When MgIn2Te4 (space group I-42m) is calculated with r2SCAN with spin-orbit coupling, the overall proportion of CBM spin polarization along one axis from r2SCAN is 50 % and the ΔE_valley (VBM, r2SCAN) is 0.000 meV.